Calculated properties

crystal  system  functional  remark  result
manganese-doped Hf<sub>0.5</sub>Zr<sub>0.5</sub>O<sub>2</sub> in the polar Pca2_1 phase, Mn on 6.25% of cation sites with compensating V_O on 3.12% of O sites  fully relaxed at zero stress, one Hf<sub>15</sub>Zr<sub>15</sub>Mn<sub>2</sub>O<sub>62</sub> special quasirandom structure, uniform switching path that exchanges the polar and spacer layers  GGA-PBEsol  not checked against measurements  polarization switching barrier 58.2 meV per formula unit; energy of the switched state referenced to the as-built state, dopants staying on the same sites 39.2 meV per formula unit; spontaneous polarization P<sub>s</sub> (half the switched charge along c) 48.5 μC/cm2
reaction Rh(acac)(CO)2* + O* → Rh(CH3C(O)CHC(CH2)O)(CO)2* + OH* on Rh(111) precovered with 7.6 O per nm²  1.57 nm² cell, acac: acetylacetonate  r2SCAN+rVV10//rev-vdW-DF2  the same calculation in rev-vdW-DF2 missed its lab check on clean surfaces' barriers; the layer rearranges into a higher form than its reference, and a lower one may exist; the search may have missed a lower arrangement of the layer; the slab's lower magnetic state isn't used; the clean surface's cell may differ in width  difference in gas-referenced transition-state energy between the covered and clean surfaces (covered − clean) 2.53 eV